{"formula": "Cl substituted for Cu at the metastable coincidence heterointerface between Al-terminated (001)-oriented θ-CuAl2 and Ta-terminated (0001)-oriented WC-prototype TaN", "case": "substituting for Cu 2.0 Å from the interface plane, one solute atom per 1.08 nm², matched at 3:15 surface cells, rotated by 15°, TaN strained by 0.1% and -3.7%", "xc": "r²SCAN", "remark": "not checked against measurements; an idealized interface, with no sites tried inside the TaN; the clean interface may be only metastable; may depend strongly on the coverage; the solute relaxes over 1 Å off that site", "segregation energy from its most stable form, off the lattice sites beside an empty Cu site, in bulk CuAl2 (negative if bound) [eV]": -1.01}